DFT results

HSE03 gives hexagonal Ta2CB (#187) a theoretical Eg of 0.0 eV.